Calculated properties

## GdP5 (P21/m)
DFT-r2SCAN results
elastic shear modulus: 43 GPa
Young's modulus E: 106 GPa